Computed values

crystal	symmetry	functional	remark	result
MgNaCsTe2	#12	r²SCAN+rVV10	-	E_form -1.18 eV atom⁻¹
CsInF4·2H2O	#15	r²SCAN shifted to the HSE06 gap	-	refractive index in the long-wavelength limit 1.46; ε∞ 2.12; real refractive index (589 nm) 1.47; long-wavelength Δn 0.019; birefringence at 589 nm 0.019; Abbe number Vd 83
In2SnI8	C2/m	r²SCAN+rVV10	-	mean In Bader volume 21.6 Å³; mean Sn Bader volume 25.2 Å³; mean I Bader volume 50.7 Å³
α-KAlN4H8	-	r2SCAN meta-GGA	-	E_form -0.57 eV atom⁻¹
Fe4MnMo	#216	r2SCAN meta-GGA	-	real relative permittivity (n² − k²) at 633 nm 2.4; dielectric loss factor ε″ at 633 nm wavelength 36
Pd2ScSb	#59	r2SCAN meta-GGA	-	mean Sc Bader volume 10.6 Å³; mean Pd Bader volume 19.0 Å³; mean Sb Bader volume 22.1 Å³
Ti4Ni2Pt3	C2/m	r2SCAN meta-GGA	-	DOS(EF) (with SOC) 0.79 per eV per atom; E_coh (SOC) 5.53 eV atom⁻¹
ordered ZrGe0.5Si0.5	#11	r2SCAN meta-GGA	-	lightness in the CIE L*a*b* color space 74; CIE 1976 a* coordinate 3; CIELAB yellow-blue coordinate b* 3; CIELAB chroma 4
Co2ZnBaF8	#2	r²SCAN+U	-	single-crystal elastic constant C44 25.1 GPa; single-crystal elastic constant C55 28.2 GPa; single-crystal elastic constant C66 39.4 GPa; single-crystal elastic constant C14 6.1 GPa; single-crystal elastic constant C15 -12.2 GPa; single-crystal elastic constant C16 8.2 GPa
Pd2YGe2	#139	r2SCAN meta-GGA	-	(ρλ)_max (worst transport axis) 15.3 ×10⁻¹⁶ Ω m²
InScLi2Cl6	#148	r²SCAN+rVV10	-	absolute value of eQV_zz/h at the scandium nucleus 1.93 MHz; maximum scandium nuclear quadrupole resonance (NQR) frequency 0.414 MHz; principal EFG component Vzz at the In site -3.66 ×10²¹ V/m²; EFG asymmetry (In) 0.00; absolute value of eQV_zz/h at the indium nucleus 68.4 MHz; maximum indium nuclear quadrupole resonance (NQR) frequency 11.4 MHz
AuFr2Cl4	#123	HSE06 hybrid DFT	-	calculated band gap 1.79 eV
Na8CmO6	#2	r²SCAN shifted to the HSE06 gap	-	calculated absorption onset relative to the band gap 0.04 eV; photon energy hν at the 10 per micron onset of direct absorption 1.73 eV; linear absorption coefficient (direct transitions, 589 nm) 2.1 per μm; photovoltaic efficiency limit of a 0.5 μm film from direct optical transitions 25.1 %
C4H10ClN	#62	r²SCAN+rVV10	-	E_form -0.29 eV atom⁻¹
Pd3BiO6	#65	r2SCAN meta-GGA	-	single-crystal elastic constant C11 323 GPa; single-crystal elastic constant C12 157 GPa; single-crystal elastic constant C13 138 GPa; single-crystal elastic constant C22 304 GPa; single-crystal elastic constant C23 148 GPa; single-crystal elastic constant C33 210 GPa
ThCo2Si2	I4/mmm	r2SCAN meta-GGA	-	absolute value of eQV_zz/h at the cobalt nucleus 29.5 MHz; maximum cobalt nuclear quadrupole resonance (NQR) frequency 6.33 MHz; principal EFG component Vzz at the Si site 2.94 ×10²¹ V/m²; EFG asymmetry (Si) 0.00
ScRb3Sb2Se6	#12	r²SCAN+rVV10	-	principal EFG component Vzz at the Sc site 0.77 ×10²¹ V/m²; EFG asymmetry (Sc) 0.18; absolute value of eQV_zz/h at the scandium nucleus 4.11 MHz; maximum scandium nuclear quadrupole resonance (NQR) frequency 0.879 MHz; principal EFG component Vzz at the Sb site -0.94 ×10²¹ V/m²; EFG asymmetry (Sb) 0.04
C4H12Cl3N4O2Rh	#2	r²SCAN+rVV10 shifted to the HSE06 gap	-	refractive index in the long-wavelength limit 1.72; ε∞ 2.97; real refractive index (589 nm) 1.75; long-wavelength Δn 0.079; birefringence at 589 nm 0.086; Abbe number Vd 34
VFeTlSe3	#11	r2SCAN meta-GGA	-	principal EFG component Vzz at the Tl site 15.5 ×10²¹ V/m²; EFG asymmetry (Tl) 0.40; principal EFG component Vzz at the Fe site -8.36 ×10²¹ V/m²; EFG asymmetry (Fe) 0.37; principal EFG component Vzz at the V site 3.18 ×10²¹ V/m²; EFG asymmetry (V) 0.42
TcPbCl6	#12	r²SCAN+rVV10	-	Tc–Cl nearest-neighbor distance 2.35 Å; Pb–Cl nearest-neighbor distance 2.95 Å
Au13Ge2	#2	r2SCAN meta-GGA	-	principal EFG component Vzz at the Ge site 3.38 ×10²¹ V/m²; EFG asymmetry (Ge) 0.65; absolute value of eQV_zz/h at the germanium nucleus 16.0 MHz; maximum germanium nuclear quadrupole resonance (NQR) frequency 2.57 MHz
Rh2Sr2P	#15	r2SCAN meta-GGA	-	mean Sr Bader volume 19.4 Å³; mean Rh Bader volume 24.8 Å³; mean P Bader volume 21.7 Å³
C24H28N4O4	#2	r²SCAN+rVV10	-	electron density-of-states effective mass 13 m_e; electron effective density of states (Nc) at room temperature 1.2e+21 per cm³; energy separation between the two lowest conduction bands 0.14 eV; effective mass of holes 15 m_e; valence-band density-of-states effective mass 9.4 m_e; effective density of states for holes at room temperature 7.2e+20 per cm³
Ir2Rh2Co	#71	r2SCAN meta-GGA	metallic, and in good metals electrons carry most of the heat	K/μ 1.77; longitudinal wave velocity 5.68 km/s; shear-wave speed cs 3.22 km/s; mean sound speed 3.58 km/s; Debye temperature (ΘD) 449 K; κ_min 1.2 W/(m·K)